DFT results

When Hg2GaAl (space group C2/m) is calculated with LDA, the atomic volume is 18.8 Å^3/atom.
We ran HSE06 on In2AlGaP2Sb2 (space group Cm) (ε_biax = -1.6% in the (010) plane) and found that its distance from Sb to its farthest first-shell neighbor is 2.800 Å and its out-of-plane strain normal to (010) is 1.032 %.
We ran rVV10 on CaTlSeI (space group R3m) and found that its atomic volume is 34.1 Å^3/atom.
When B3AlPSb3 (space group R3m) is calculated with MACE-MPA-0 (machine-learned potential), the B_0 is 96 GPa.
We ran LDA on NaLiRb2S2 (space group C2) and found that its atomic volume is 27.2 Å^3/atom.
When RhAsTe (space group Pca21) is calculated with PBEsol, the B_0 is 136 GPa.
When Sr3Ca3GeO8 (space group C2/m) (+1.5% biaxial strain in the (001) plane) is calculated with PBEsol (remark: without LO-TO splitting), the maximum zone-center phonon frequency (no LO-TO splitting) is 517 cm^-1.
When Cu2CdGeS2Se2 (space group Fmm2) (-3.6% biaxial strain in the (001) plane, other dimensions held) is calculated with HSE06 (remark: without LO-TO splitting), the maximum zone-center phonon frequency (no LO-TO splitting) is 395 cm^-1.